According to r2SCAN+rVV10, Ti_4 cluster supported on a MoTe2 monolayer (remark: this method missed its lab check; reactions weren't searched for, so a lower one may exist) has an energy of a surface-bond-breaking form relative to the ground-state intact form of -3.25 eV.

At the r2SCAN+rVV10 level, a 4-atom Sn cluster adsorbed on H-passivated Si(100)-2×1, one H bonded to every dimer atom (remark: this method missed its lab check; reactions weren't searched for, so a lower one may exist) shows an energy of a surface-bond-breaking form relative to the ground-state intact form of -0.40 eV.

At the r2SCAN+rVV10 level, Rh_4/NH-TiN(111) (full NH layer on the next N sites) (remark: an idealized termination; this method missed its lab check; reactions weren't searched for, so a lower one may exist) shows an energy of a surface-bond-breaking form relative to the ground-state intact form of -2.73 eV.

At the DFT (PBEsol) level, Mo_3/θ-TaN(0001):NH (1 ML, on the next N sites) (remark: an idealized termination; the same calculation in r2SCAN+rVV10 missed its lab check; reactions weren't searched for, so a lower one may exist) shows an energy of a surface-bond-breaking form relative to the ground-state intact form of -2.47 eV.